WC gives B2 RuTi (space group Pm3̄m) a near-Fermi-level density of states (DOS, window half-width ≈ 0.4 eV) of 0.290 states/eV per atom.